compound  theory  remark  0 K thermochemical threshold energy [eV]
gas-phase dissociative electron attachment e⁻ + MnCp → Mn + Cp⁻  r2SCAN-D4//ωB97X-D3(BJ)  not checked against measurements  1.18